Simulation summary

formula	symmetry	functional	remark	enthalpy of mixing ΔH_mix from the R-3 end members Ba2ScBiO6 and Sr2ScBiO6 [meV/atom]
BaSrScBiO6	R3	SOGGA	doubtful: the cell and its end members may not have kept one structure	7.791